When the reaction C6H13S* → C6H13* + S* at a full inhibitor layer of hexanethiol (bound by HexSH → C6H13S* + ½ H2; 5.7 per nm²) on clean (0001) surface of ruthenium (1.57 nm² cell) is calculated with r2SCAN+rVV10, the d_TS(S–C) of the bond cleaved in the reaction is 2.46 angstrom and the lower limit on the imaginary-mode wavenumber at the TS is 160 cm^-1.